With r²SCAN, we obtain for the complex formed by strontium at the hafnium position and sulfur at the oxygen position in baddeleyite-type HfO$_2$ (charge +4, at a 3-fold site of O, C1 symmetry, local vibrational mode: the 2nd highest of 3, mainly a stretch of O-S) (remark: its lab check passed, but had no case like this) a wave number within the harmonic approximation of 901 1/cm, a vibrational frequency in the harmonic approximation with the defect's sulfur-32 replaced by sulfur-34 of 892 1/cm and a harmonic frequency ω with an O atom 1.55 Å away from the defect's S labeled as ¹⁸O instead of ¹⁶O of 873 1/cm.
Calculations on Si on Ga's site next to Si on Ga's site in InGaZnO4 (P2/m) (Ga and Zn ordered in rows, charge +2, Ci but nearly C2h symmetry, local vibrational mode: the 4th highest of 8) with r²SCAN (remark: its lab check passed, but had no case like this) yield a wave number within the harmonic approximation of 851 1/cm and a harmonic frequency with ³⁰Si replacing ²⁸Si at both Si sites of the defect of 842 1/cm.
Calculations on Ti on Si's site next to interstitial H in β-Si3N4 (P63/m) (charge 0, Cs symmetry, local vibrational mode: the 3rd highest of 3, mostly of atoms other than the defect's H, in a phonon gap) with r²SCAN (remark: its lab check passed, but had no case like this) yield a wave number within the harmonic approximation of 789 1/cm and a harmonic wavenumber after ¹⁴N → ¹⁵N isotope substitution at an N site 1.03 Å from the defect H atom of 776 1/cm.
With rev-vdW-DF2, we obtain for the band of the Si-H stretch of SiH bonded to two Ge and Si (one mode per cell) at the reacting site after the step Si2H6(g) → Si2H5* + H* (at the two atoms of one dimer (bare Si and bare Si)) on clean Si0.25Ge0.75(001)-2×1 (2.5 nm² cell) (remark: the product may have lower forms) a wave number (harmonic) of 2065 1/cm.
Calculations on the band of the C-Si stretch of SiH3 bonded to C (mixed with the motion of the slab's own bonds; one mode per cell) at the reacting site after the step SiH4(g) → SiH3* + H* (at two bonded surface atoms (bare Si and bare C)) on SiC(11-20) (4H polytype, otherwise H-capped) (1.1 nm² cell) with r²SCAN+rVV10 (remark: the product may have lower forms) yield a wave number (harmonic) of 767 1/cm.
Calculations on Si on As's site next to Si on Ga's site in zinc-blende GaAs (F-43m) (charge 0, C3v symmetry, local vibrational mode: the 2nd highest of 4, 2-fold degenerate) with r²SCAN yield a wave number within the harmonic approximation of 389 1/cm, a harmonic wavenumber for a supercell of 64 lattice sites with single-k-point sampling of 395 1/cm and a harmonic frequency with ³⁰Si replacing ²⁸Si at both Si sites of the defect of 378 1/cm.
Calculations on the complex formed by a hydrogen interstitial defect and yttrium at the aluminum position in alpha-Al$_2$O$_3$ (R-3c, no. 167) (charge +1, C1 symmetry, local vibrational mode: the 2nd highest of 3, a bend or wag of H across its bond to O) with HSE06 at r²SCAN's lattice yield a wave number within the harmonic approximation of 1256 1/cm.
With r²SCAN+rVV10, we obtain for the band of the Al-N stretch of NH2 bonded to Al (mixed with the motion of the slab's own bonds; one mode per cell) at the reacting site after the step N-H* + HfCl4 → N-HfCl3* + HCl on AlN(10-10), with one NH2 on each top Al and one H on each top N (0.9 nm² cell) (remark: noisy force constants; the product may have lower forms) a wave number (harmonic) of 738 1/cm and a harmonic vibrational frequency upon H-to-D isotopic substitution of 713 1/cm.
With ωB97X-D3(BJ), we obtain for gaseous InBr2I⁻ (doublet, anion of: dibromoiodoindium) a harmonic wavenumber of normal mode 1 of 6 in order of increasing frequency of 48 1/cm, a harmonic wavenumber of normal mode 2 of 6 in order of increasing frequency of 51 1/cm, a harmonic wavenumber of normal mode 3 of 6 in order of increasing frequency of 69 1/cm, a harmonic wavenumber of normal mode 4 of 6 in order of increasing frequency of 173 1/cm, a harmonic wavenumber of normal mode 5 of 6 in order of increasing frequency of 209 1/cm and a harmonic wavenumber of normal mode 6 of 6 in order of increasing frequency of 217 1/cm.
Calculations on the complex formed by fluorine at the oxygen position and carbon at the silicon position in alpha-quartz SiO$_2$ (P3$_2$21, no. 154) (charge +1, C1 symmetry, local vibrational mode: the 3rd highest of 4, mostly of atoms other than the defect's C and F) with RPBE at r²SCAN's lattice (remark: its lab check passed, but had no case like this; may lie within the host's longitudinal optical band) yield a wave number within the harmonic approximation of 1191 1/cm.
Calculations on C on O's site next to interstitial H in monoclinic ZrO2 (P21/c) (charge -1, at a 4-fold site of O, C1 symmetry, local vibrational mode: the highest of 2, mainly a stretch of C-H) with HSE06 at r²SCAN's lattice (remark: the structure may be metastable in r2SCAN) yield a wave number within the harmonic approximation of 2993 1/cm.
Calculations on the band of the umbrella of SiH3 bonded to Si (one mode per cell) at the reacting site after the step SiH4(g) → SiH3* + H* (at the two atoms of one dimer (bare Si and bare Si)) on clean Si0.75Ge0.25(001)-2×1 (2.4 nm² cell) with r²SCAN+rVV10 (remark: the product may have lower forms) yield a wave number (harmonic) of 856 1/cm and a harmonic vibrational frequency upon H-to-D isotopic substitution of 637 1/cm.
With r²SCAN, we obtain for a hydrogen interstitial defect in C (Fd-3m, no. 227) (charge +1, C1 but nearly C2 symmetry, local vibrational mode: the 2nd highest of 2) a wave number within the harmonic approximation of 1883 1/cm, a harmonic wavenumber for a supercell of 96 lattice sites with single-k-point sampling of 1852 1/cm and a harmonic frequency with the defect's H replaced by D of 1531 1/cm.
With r²SCAN+rVV10, we obtain for a gain peak (mostly the antisymmetric Ge-H stretch of GeH3 bonded to Si) in the infrared difference spectrum (after less before, reacting groups only, field normal to the surface, 20 cm-1 line width) of the step GeH4(g) → GeH3* + H* (at the two atoms of one dimer (bare Si and bare Si)) on bare Si(001)-2×1 (2.4 nm² cell) (remark: the product may have lower forms) a wave number (harmonic) of 2153 1/cm.
With ωB97X-D3(BJ), we obtain for gaseous AsO2Br (name: bromodioxoarsenic) a harmonic wavenumber of normal mode 1 of 6 in order of increasing frequency of 196 1/cm, a harmonic wavenumber of normal mode 2 of 6 in order of increasing frequency of 234 1/cm, a harmonic wavenumber of normal mode 3 of 6 in order of increasing frequency of 275 1/cm, a harmonic wavenumber of normal mode 4 of 6 in order of increasing frequency of 362 1/cm, a harmonic wavenumber of normal mode 5 of 6 in order of increasing frequency of 997 1/cm and a harmonic wavenumber of normal mode 6 of 6 in order of increasing frequency of 1106 1/cm.
With GGA-PBEsol, we obtain for the band of the umbrella of GeH3 bonded to Ge (one mode per cell) at the reacting site after the step GeH4(g) → GeH3* + H* (at two bonded surface atoms (bare Ge and bare Ge)) on otherwise H-passivated (110) surface of Ge (1.4 nm² cell) (remark: the product may have lower forms) a wave number (harmonic) of 726 1/cm.
Calculations on C on O's site in HfZrO4 (Pc) (polar orthorhombic phase, Hf and Zr in alternate (001) planes, charge +2, at a 4-fold site of O, C1 symmetry, local vibrational mode: the 2nd highest of 2, an asymmetric O-C-Zr stretch) with HSE06 at r²SCAN's lattice (remark: its lab check passed, but had no case like this) yield a wave number within the harmonic approximation of 887 1/cm.
With ωB97X-D3(BJ), we obtain for gaseous InHI2⁻ (doublet, anion of: hydridodiiodoindium) a harmonic wavenumber of normal mode 1 of 6 in order of increasing frequency of 46 1/cm, a harmonic wavenumber of normal mode 2 of 6 in order of increasing frequency of 163 1/cm, a harmonic wavenumber of normal mode 3 of 6 in order of increasing frequency of 174 1/cm, a harmonic wavenumber of normal mode 4 of 6 in order of increasing frequency of 420 1/cm, a harmonic wavenumber of normal mode 5 of 6 in order of increasing frequency of 445 1/cm and a harmonic wavenumber of normal mode 6 of 6 in order of increasing frequency of 1599 1/cm.
With ωB97X-D3(BJ), we obtain for gaseous MoOBr (name: bromooxomolybdenum) a harmonic wavenumber of normal mode 1 of 3 in order of increasing frequency of 135 1/cm, a harmonic wavenumber of normal mode 2 of 3 in order of increasing frequency of 297 1/cm and a harmonic wavenumber of normal mode 3 of 3 in order of increasing frequency of 1056 1/cm.
Calculations on gaseous PF2Cl (name: chlorodifluorophosphine) with ωB97X-D3(BJ) yield a harmonic wavenumber of normal mode 1 of 6 in order of increasing frequency of 259 1/cm, a harmonic wavenumber of normal mode 2 of 6 in order of increasing frequency of 303 1/cm, a harmonic wavenumber of normal mode 3 of 6 in order of increasing frequency of 412 1/cm, a harmonic wavenumber of normal mode 4 of 6 in order of increasing frequency of 554 1/cm, a harmonic wavenumber of normal mode 5 of 6 in order of increasing frequency of 861 1/cm and a harmonic wavenumber of normal mode 6 of 6 in order of increasing frequency of 876 1/cm.
With r²SCAN, we obtain for interstitial H in wurtzite BeO (P63mc) (charge -1, C3v symmetry, local vibrational mode: the 2nd highest of 2) a wave number within the harmonic approximation of 1686 1/cm and a harmonic frequency with the defect's H replaced by D of 1230 1/cm.
With rev-vdW-DF2, we obtain for the band of the skeletal bend at Ge bonded to two F and four O (mixed with the symmetric Ge-F stretch of F bonded to two Ge; 3 modes per cell) on fluorinated rutile GeO2(110), with 5.6 terminal F and 5.6 bridging F per nm² (1.1 nm² cell) (remark: such values missed their lab check in r2SCAN+rVV10) a harmonic band position averaged over modes with intensities as weights of 515 1/cm.
With ωB97X-D3(BJ), we obtain for gaseous ScCl2⁺ (singlet, cation of: scandium dichloride) a harmonic wavenumber of normal mode 1 of 3 in order of increasing frequency of 103 1/cm, a harmonic wavenumber of normal mode 2 of 3 in order of increasing frequency of 495 1/cm and a harmonic wavenumber of normal mode 3 of 3 in order of increasing frequency of 553 1/cm.
Calculations on gaseous SnBrI (name: bromoiodotin) with ωB97X-D3(BJ) yield a harmonic wavenumber of normal mode 1 of 3 in order of increasing frequency of 75 1/cm, a harmonic wavenumber of normal mode 2 of 3 in order of increasing frequency of 218 1/cm and a harmonic wavenumber of normal mode 3 of 3 in order of increasing frequency of 258 1/cm.
Calculations on Mg on Ga's site next to interstitial H in β-Ga2O3 (C2/m) (charge 0, at a 6-fold site of Ga, C1 symmetry, local vibrational mode: the highest of 2, mainly a stretch of O-H) with r²SCAN (remark: rough, as the stretch pulls hard on its neighbours) yield a wave number within the harmonic approximation of 3460 1/cm, a harmonic frequency with the defect's H replaced by D of 2518 1/cm and a harmonic frequency ω with an O atom 0.98 Å away from the defect's H labeled as ¹⁸O instead of ¹⁶O of 3449 1/cm.
With r²SCAN, we obtain for N on Se's site next to interstitial H in 2H-WSe2 (P63/mmc) (2H polytype, at the measured lattice, charge 0, C3v symmetry, local vibrational mode: the 3rd highest of 5) a wave number within the harmonic approximation of 592 1/cm, a harmonic frequency with the defect's H replaced by D of 574 1/cm and a localised-mode wavenumber in the harmonic approximation for ¹⁵N rather than ¹⁴N on the defect's N site of 575 1/cm.
Calculations on gaseous AsOCl2⁺ (singlet, cation of: dichlorooxoarsenic) with ωB97X-D3(BJ) yield a harmonic wavenumber of normal mode 1 of 6 in order of increasing frequency of 173 1/cm, a harmonic wavenumber of normal mode 2 of 6 in order of increasing frequency of 192 1/cm, a harmonic wavenumber of normal mode 3 of 6 in order of increasing frequency of 243 1/cm, a harmonic wavenumber of normal mode 4 of 6 in order of increasing frequency of 490 1/cm, a harmonic wavenumber of normal mode 5 of 6 in order of increasing frequency of 548 1/cm and a harmonic wavenumber of normal mode 6 of 6 in order of increasing frequency of 1112 1/cm.